- Al(C2H5)3* + RhCl(CO)2* → Al(C2H5)3Cl* + Rh(CO)2* step on the (110) surface of RhAl with mixed Al/Rh termination: harmonic transition-state theory on rev-vdW-DF2 (remark: this method missed its lab check on barriers; a lower path, on which other bonds change too, may exist) common logarithm of the rate constant of the forward reaction in s⁻¹ per site, at 200 °C and unit coverages 9.0, common logarithm of the rate constant of the forward reaction in s⁻¹ per site, at 300 °C and unit coverages 9.7, common logarithm of the rate constant of the forward reaction in s⁻¹ per site, at 400 °C and unit coverages 10.2, log10 of the reverse reaction rate per site in s⁻¹ at unit coverages and 300 °C 7.8
- Mo(NH)(PF3)3* → MoN(PF3)3* + H* on the Mo/N-terminated β-Mo2N(001) surface: harmonic transition-state theory on optB88-vdW//rev-vdW-DF2 (remark: the same calculation in rev-vdW-DF2 missed its lab check on barriers) log10 of the forward rate coefficient in s⁻¹ at 200 °C 2.1, log10 of the forward rate coefficient in s⁻¹ at 300 °C 4.2, log10 of the forward rate coefficient in s⁻¹ at 400 °C 5.6
- the reaction SiH2OC(CH3)(CHC(CH3)(O))* → acac* + SiH2* on Mo(111), acac: acetylacetonate: harmonic transition-state theory on rev-vdW-DF2 (remark: this method missed its lab check on barriers; the barrier may be too low, as DFT didn't follow the whole path) log10 of the forward rate coefficient in s⁻¹ at 200 °C 8.3, log10 of the forward rate coefficient in s⁻¹ at 300 °C 9.2, log10 of the forward rate coefficient in s⁻¹ at 400 °C 9.7, log10 of the reverse reaction rate per site in s⁻¹ at unit coverages and 300 °C 4.5
- the reaction C2H5* → CH3CH* + H* on Al/Sc-terminated Al3Sc(111): harmonic transition-state theory on RPBE//rev-vdW-DF2 log10 of the forward rate coefficient in s⁻¹ at 200 °C 3.7, log10 of the forward rate coefficient in s⁻¹ at 300 °C 5.4, log10 of the forward rate coefficient in s⁻¹ at 400 °C 6.5, log10 of the reverse reaction rate per site in s⁻¹ at unit coverages and 300 °C 2.7
- dissociation step *Al(CH3)3Cl → *Al(CH3)2Cl + *CH3 on the (110) facet of W: harmonic transition-state theory on r2SCAN+rVV10//rev-vdW-DF2 (remark: the same calculation in rev-vdW-DF2 missed its lab check on barriers; a bond is so stretched that an adsorbate may be little more than its pieces; the barrier may be far too high, as the path may not begin at the reactant's lowest pose; the path may not begin at the reactant's pose) log10 of the forward rate coefficient in s⁻¹ at 200 °C -4.6, log10 of the forward rate coefficient in s⁻¹ at 300 °C -1.4, log10 of the forward rate coefficient in s⁻¹ at 400 °C 1.0
- surface reaction chain-C6(ads) → CCCCC(ads) + C(ads) on Rh(211), chain-C6: a chain of bare carbon atoms: harmonic transition-state theory on optB88-vdW//rev-vdW-DF2 (remark: the same calculation in rev-vdW-DF2 missed its lab check on barriers) log10 of the forward rate coefficient in s⁻¹ at 200 °C 1.5, log10 of the forward rate coefficient in s⁻¹ at 300 °C 3.6, log10 of the forward rate coefficient in s⁻¹ at 400 °C 5.0, log10 of the reverse reaction rate per site in s⁻¹ at unit coverages and 300 °C 1.4
- reaction CH3* → CH2* + H* on Al/Ni-terminated NiAl(110) precovered with 8.5 CH3 per nm², 0.94 nm² cell: harmonic transition-state theory on rev-vdW-DF2 (remark: this method missed its lab check on clean surfaces' barriers; the layer rearranges into a higher form than its reference, and a lower one may exist) log10 of the forward rate coefficient in s⁻¹ at 200 °C 5.4, log10 of the forward rate coefficient in s⁻¹ at 300 °C 6.8, log10 of the forward rate coefficient in s⁻¹ at 400 °C 7.8, log10 of the reverse reaction rate per site in s⁻¹ at unit coverages and 300 °C 8.0
- reaction Ir(MeCp)* → Ir* + (MeCp)* on Ir(111): harmonic transition-state theory on optB88-vdW//rev-vdW-DF2 (remark: the same calculation in rev-vdW-DF2 missed its lab check on barriers; DFT didn't follow the whole path) log10 of the forward rate coefficient in s⁻¹ at 200 °C -2.7, log10 of the forward rate coefficient in s⁻¹ at 300 °C -0.4, log10 of the forward rate coefficient in s⁻¹ at 400 °C 1.2, log10 of the reverse reaction rate per site in s⁻¹ at unit coverages and 300 °C 7.8
- reaction SiIN(C(CH3)(NCH3))(CH3)* → SiN(C(CH3)(NCH3))(CH3)* + I* on Sc/Si-terminated ScSi(010) (axes c < a < b): harmonic transition-state theory on RPBE//rev-vdW-DF2 (remark: the program warned about an electronic state; the barrier may be far too high, as the path may not begin at the reactant's lowest pose) log10 of the forward rate coefficient in s⁻¹ at 200 °C -2.0, log10 of the forward rate coefficient in s⁻¹ at 300 °C 0.5, log10 of the forward rate coefficient in s⁻¹ at 400 °C 2.2, log10 of the reverse reaction rate per site in s⁻¹ at unit coverages and 300 °C -14.1
- AlCl3I* → AlCl2I* + Cl* on the Al-terminated Al3Ta(110) surface: harmonic transition-state theory on optB88-vdW//rev-vdW-DF2 (remark: the same calculation in rev-vdW-DF2 missed its lab check on barriers) log10 of the forward rate coefficient in s⁻¹ at 200 °C 5.1, log10 of the forward rate coefficient in s⁻¹ at 300 °C 6.4, log10 of the forward rate coefficient in s⁻¹ at 400 °C 7.3, log10 of the reverse reaction rate per site in s⁻¹ at unit coverages and 300 °C 0.1
- the reaction Al(CH3)BrCl* → AlBrCl* + CH3* on Al-terminated Al3Ti(110): harmonic transition-state theory on RPBE//rev-vdW-DF2 log10 of the forward rate coefficient in s⁻¹ at 200 °C 8.3, log10 of the forward rate coefficient in s⁻¹ at 300 °C 9.0, log10 of the forward rate coefficient in s⁻¹ at 400 °C 9.5, log10 of the reverse reaction rate per site in s⁻¹ at unit coverages and 300 °C 10.5, log10 of the probability of reaction per surface impingement from the gas at 300 °C -0.5
- the reaction cyclo[CH(SiCl3)CHCHCHCH]* → (Cp)* + SiCl3* on Co/Si-terminated CoSi2(110): harmonic transition-state theory on r2SCAN+rVV10//rev-vdW-DF2 (remark: the same calculation in rev-vdW-DF2 missed its lab check on barriers) log10 of the forward rate coefficient in s⁻¹ at 200 °C -6.3, log10 of the forward rate coefficient in s⁻¹ at 300 °C -2.6, log10 of the forward rate coefficient in s⁻¹ at 400 °C 0.0, log10 of the reverse reaction rate per site in s⁻¹ at unit coverages and 300 °C -7.3, log10 of the probability of reaction per surface impingement from the gas at 300 °C -6.7
- the reaction CN* → C* + N* on Si-terminated NbSi2(10-12): harmonic transition-state theory on RPBE//rev-vdW-DF2 (remark: the surface itself rearranges; a much lower path may exist) log10 of the forward rate coefficient in s⁻¹ at 200 °C -3.3, log10 of the forward rate coefficient in s⁻¹ at 300 °C -0.5, log10 of the forward rate coefficient in s⁻¹ at 400 °C 1.6, log10 of the reverse reaction rate per site in s⁻¹ at unit coverages and 300 °C -3.0
- the reaction C6H6* → cyclo[CCHCHCHCHCH]* + H* on Si-terminated C49-TiSi2(021) (axes a < c < b): harmonic transition-state theory on optB88-vdW//rev-vdW-DF2 (remark: the same calculation in rev-vdW-DF2 missed its lab check on barriers) log10 of the forward rate coefficient in s⁻¹ at 200 °C 0.4, log10 of the forward rate coefficient in s⁻¹ at 300 °C 2.5, log10 of the forward rate coefficient in s⁻¹ at 400 °C 3.9, log10 of the reverse reaction rate per site in s⁻¹ at unit coverages and 300 °C -0.2, log10 of the probability of reaction per surface impingement from the gas at 300 °C -8.0
- the reaction Si2* → 2 Si* on Al-terminated γ-TiAl(110): harmonic transition-state theory on rev-vdW-DF2 (remark: this method missed its lab check on barriers; the saddle has no imaginary mode on a rigid slab) log10 of the forward rate coefficient in s⁻¹ at 200 °C 7.6, log10 of the forward rate coefficient in s⁻¹ at 300 °C 8.6, log10 of the forward rate coefficient in s⁻¹ at 400 °C 9.3, log10 of the reverse reaction rate per site in s⁻¹ at unit coverages and 300 °C 12.2
- decomposition of chemisorbed or physisorbed CH3CHCHCCH to surface-bound CH3CCHCCH and H on Al/Ir-terminated IrAl(110): harmonic transition-state theory on rev-vdW-DF2 (remark: this method missed its lab check on barriers) log10 of the forward rate coefficient in s⁻¹ at 200 °C 6.4, log10 of the forward rate coefficient in s⁻¹ at 300 °C 7.7, log10 of the forward rate coefficient in s⁻¹ at 400 °C 8.6, log10 of the reverse reaction rate per site in s⁻¹ at unit coverages and 300 °C 4.3, log10 of the probability of reaction per surface impingement from the gas at 300 °C 0.0
- CH2CCH* → CHCCH* + H* step on the Si-terminated IrSi(011) slab (axes b < a < c): harmonic transition-state theory on rev-vdW-DF2 (remark: this method missed its lab check on barriers) log10 of the forward rate coefficient in s⁻¹ at 200 °C 1.8, log10 of the forward rate coefficient in s⁻¹ at 300 °C 3.8, log10 of the forward rate coefficient in s⁻¹ at 400 °C 5.3, log10 of the reverse reaction rate per site in s⁻¹ at unit coverages and 300 °C 4.9
- scission of chemisorbed Ti(CH2) into adsorbed Ti and adsorbed CH2 on N/Ti-terminated TiN(100): harmonic transition-state theory on r2SCAN+rVV10//rev-vdW-DF2 (remark: the same calculation in rev-vdW-DF2 missed its lab check on barriers) log10 of the forward rate coefficient in s⁻¹ at 200 °C -10.9, log10 of the forward rate coefficient in s⁻¹ at 300 °C -7.1, log10 of the forward rate coefficient in s⁻¹ at 400 °C -4.3, log10 of the reverse reaction rate per site in s⁻¹ at unit coverages and 300 °C 10.8
- surface reaction CH3O_ads → CH3_ads + O_ads on single-crystal Ni(111): harmonic transition-state theory on optB88-vdW//rev-vdW-DF2 (remark: the same calculation in rev-vdW-DF2 missed its lab check on barriers) log10 of the forward rate coefficient in s⁻¹ at 200 °C -0.2, log10 of the forward rate coefficient in s⁻¹ at 300 °C 2.1, log10 of the forward rate coefficient in s⁻¹ at 400 °C 3.8, log10 of the reverse reaction rate per site in s⁻¹ at unit coverages and 300 °C -0.4
- elementary step CH3C(O)CHCHC(CC)CC* + O* → CH2C(O)CHCHC(CC)CC* + OH* on Ru(10-11): harmonic transition-state theory on optB88-vdW//rev-vdW-DF2 (remark: the same calculation in rev-vdW-DF2 missed its lab check on barriers; the barrier may be too low, as DFT didn't follow the whole path; the barrier may be far too high, as the path may not begin at the reactant's lowest pose) common logarithm of the rate constant of the forward reaction in s⁻¹ per site, at 200 °C and unit coverages 0.0, common logarithm of the rate constant of the forward reaction in s⁻¹ per site, at 300 °C and unit coverages 2.2, common logarithm of the rate constant of the forward reaction in s⁻¹ per site, at 400 °C and unit coverages 3.7, log10 of the reverse reaction rate per site in s⁻¹ at unit coverages and 300 °C 3.5
- the reaction BHCl* → BCl* + H* on Cu(111): harmonic transition-state theory on rev-vdW-DF2 (remark: this method missed its lab check on barriers) log10 of the forward rate coefficient in s⁻¹ at 200 °C 9.9, log10 of the forward rate coefficient in s⁻¹ at 300 °C 10.5, log10 of the forward rate coefficient in s⁻¹ at 400 °C 10.9, log10 of the reverse reaction rate per site in s⁻¹ at unit coverages and 300 °C 10.0
- CHCHCHCHCCHCHCH* fragmentation step giving CHCHCHCHC* + CHCHCH* on a θ-CuAl2(001) slab terminated by Al: harmonic transition-state theory on optB88-vdW//rev-vdW-DF2 (remark: the same calculation in rev-vdW-DF2 missed its lab check on barriers; the surface itself rearranges) log10 of the forward rate coefficient in s⁻¹ at 200 °C 3.1, log10 of the forward rate coefficient in s⁻¹ at 300 °C 4.8, log10 of the forward rate coefficient in s⁻¹ at 400 °C 6.0, log10 of the reverse reaction rate per site in s⁻¹ at unit coverages and 300 °C 2.0
- SiBrI2* → SiBrI* + I* on the Si-terminated tetragonal WSi2(112) surface: harmonic transition-state theory on rev-vdW-DF2 (remark: this method missed its lab check on barriers) log10 of the forward rate coefficient in s⁻¹ at 200 °C 12.0, log10 of the forward rate coefficient in s⁻¹ at 300 °C 12.1, log10 of the forward rate coefficient in s⁻¹ at 400 °C 12.1, log10 of the reverse reaction rate per site in s⁻¹ at unit coverages and 300 °C 7.7
- reaction SiH2CH2CHCH2* → CH2CHCH2* + SiH2* on Si-terminated PtSi(011) (axes b < a < c): harmonic transition-state theory on optB88-vdW//rev-vdW-DF2 (remark: the same calculation in rev-vdW-DF2 missed its lab check on barriers) log10 of the forward rate coefficient in s⁻¹ at 200 °C 5.9, log10 of the forward rate coefficient in s⁻¹ at 300 °C 7.4, log10 of the forward rate coefficient in s⁻¹ at 400 °C 8.4, log10 of the reverse reaction rate per site in s⁻¹ at unit coverages and 300 °C 8.7